Simulation summary

* RbBa2Bi2O7 (I4mm, #107): r2SCAN density 7.17 g/cm³, energy above competing phases 0 meV/atom, cohesive energy 4.33 eV/atom, states at Fermi level 0.11 per eV per atom
* FeSi4P4 (P1): r²SCAN+rVV10 volume 15.8 Å³ per atom